DFT results

Crystal	Symmetry	Method	Result
Cs2Na2HgAs2	R-3m	PBEsol+SOC	stiffness matrix element C33 26.47 GPa; stiffness matrix element C44 1.01 GPa; Voigt-Reuss-Hill Poisson ratio ν_VRH 0.408; isotropic aggregate V_P 2.095 km/s; transverse elastic wave velocity in the polycrystal 0.827 km/s; Debye temperature from elastic wave velocities 83.77 K
SrHfV2O8	P-3m1	DFT-PBEsol	stiffness matrix element C33 109.3 GPa; stiffness matrix element C44 21.44 GPa; Voigt-Reuss-Hill Poisson ratio ν_VRH 0.342; isotropic aggregate V_P 5.000 km/s; transverse elastic wave velocity in the polycrystal 2.453 km/s; Debye temperature from elastic wave velocities 329.6 K
tetragonal Sc2RuPd	P4/mmm	DFT-PBEsol	stiffness matrix element C33 227.8 GPa; stiffness matrix element C44 54.89 GPa; Voigt-Reuss-Hill Poisson ratio ν_VRH 0.307; isotropic aggregate V_P 5.491 km/s; transverse elastic wave velocity in the polycrystal 2.897 km/s; Debye temperature from elastic wave velocities 378.4 K
BaZn2Al3	P6/mmm	DFT-PBEsol	stiffness matrix element C33 116.2 GPa; stiffness matrix element C44 45.94 GPa; directionally averaged bare plasma frequency 5.945 eV; Drude plasma frequency for light polarized in the basal plane 5.824 eV; c-axis Drude plasma frequency 6.181 eV; orientationally averaged ρλ figure of merit 11.97 10⁻¹⁶ Ω m²
tetragonal Ca2RuRhGe2	P-4m2	DFT-PBEsol	stiffness matrix element C33 92.71 GPa; stiffness matrix element C44 34.87 GPa; directionally averaged bare plasma frequency 2.760 eV; Drude plasma frequency for light polarized in the basal plane 2.975 eV; c-axis Drude plasma frequency 2.270 eV; orientationally averaged ρλ figure of merit 21.27 10⁻¹⁶ Ω m²
MgHgZnSe3	P3m1	Hartree-Fock	stiffness matrix element C33 95.28 GPa; stiffness matrix element C44 19.86 GPa; Voigt-Reuss-Hill Poisson ratio ν_VRH 0.308; isotropic aggregate V_P 3.951 km/s; transverse elastic wave velocity in the polycrystal 2.080 km/s; Debye temperature from elastic wave velocities 227.9 K
hR24-WB3	R-3m	DFT-HSE06	stiffness matrix element C33 498.4 GPa; stiffness matrix element C44 290.7 GPa; Voigt-Reuss-Hill Poisson ratio ν_VRH 0.168; isotropic aggregate V_P 8.166 km/s; transverse elastic wave velocity in the polycrystal 5.159 km/s; Debye temperature from elastic wave velocities 810.4 K
tetragonal YPtInAl4	P4/mmm	DFT-PBEsol	stiffness matrix element C33 178.4 GPa; stiffness matrix element C44 38.43 GPa; Voigt-Reuss-Hill Poisson ratio ν_VRH 0.271; isotropic aggregate V_P 5.114 km/s; transverse elastic wave velocity in the polycrystal 2.866 km/s; Debye temperature from elastic wave velocities 356.8 K
tetragonal ordered AlP0.8Sb0.2	I-4	HISS	stiffness matrix element C33 133.8 GPa; stiffness matrix element C44 64.31 GPa; highest Gamma-point phonon wavenumber of the calculated cell 443.5 1/cm; Voigt-Reuss-Hill Poisson ratio ν_VRH 0.258; Vickers hardness H_V from an empirical formula 7.589 GPa; isotropic aggregate V_P 7.290 km/s
tetragonal AgAlGeO4	I-4	DFT-PBEsol	stiffness matrix element C33 91.86 GPa; stiffness matrix element C44 29.56 GPa; Voigt-Reuss-Hill Poisson ratio ν_VRH 0.355; isotropic aggregate V_P 4.902 km/s; transverse elastic wave velocity in the polycrystal 2.324 km/s; Debye temperature from elastic wave velocities 321.6 K
trigonal Ta2HfSi3C6	P3m1	DFT-PBEsol	stiffness matrix element C33 365.5 GPa; stiffness matrix element C44 10.51 GPa; Voigt-Reuss-Hill Poisson ratio ν_VRH 0.385
CaSb2SnO6	R3	DFT-PBEsol	stiffness matrix element C33 40.62 GPa; stiffness matrix element C44 21.07 GPa; Voigt-Reuss-Hill Poisson ratio ν_VRH 0.216; isotropic aggregate V_P 3.687 km/s; transverse elastic wave velocity in the polycrystal 2.218 km/s; Debye temperature from elastic wave velocities 291.8 K